DFT results

ordered Mo$_{0.5}$W$_{0.5}$O$_{3}$ (space group P3), m/n superlattice, m = 1, n = 1
functional: r2SCAN-L
directionally averaged hole effective mass (harmonic mean): 5.533 m_0